Computed values

r2SCAN+rVV10 gives tetragonal KTl5In6Se12 in No. 125 a total magnetic moment per atom of 0.00 μB/atom.
DFT (r2SCAN) predicts that tetragonal TaNiBe in No. 129 (remark: the magnetic order is undecided) has a total magnetic moment per atom of 0.10 μB/atom.
DFT (r2SCAN) gives Li2Ca2MgSiN4 in C2/m a total magnetic moment per atom of 0.00 μB/atom.
DFT (r2SCAN) gives 1T-Sc2CCl2 in No. 164 a total magnetic moment per atom of 0.00 μB/atom.
r2SCAN+rVV10 predicts that HgAu2SnTe4 in I-42m has a total magnetic moment per atom of 0.00 μB/atom.
hybrid DFT (HSE06) gives rhombohedral Sr7Bi2O12 in No. 155 a total magnetic moment per atom of 0.00 μB/atom.
hybrid DFT (HSE06) predicts that tetragonal TiCuAuIn in No. 119 (remark: the magnetic order is undecided) has a total magnetic moment per atom of 0.00 μB/atom.
DFT (r2SCAN) predicts that triclinic HfNbO4 in No. 2 (remark: the magnetic order is undecided) has a total magnetic moment per atom of 0.17 μB/atom.
DFT (r2SCAN) gives cubic Bi12SnO20 in No. 197 a total magnetic moment per atom of 0.00 μB/atom.
DFT (r2SCAN) predicts that tetragonal SrZrSb in No. 129 (remark: the magnetic order is undecided) has a total magnetic moment per atom of 0.00 μB/atom.
DFT (r2SCAN) predicts that orthorhombic TaWB2 in No. 38 has a total magnetic moment per atom of 0.00 μB/atom.
DFT (r2SCAN) predicts that cubic Ti2WNi in No. 225 has a total magnetic moment per atom of 0.00 μB/atom.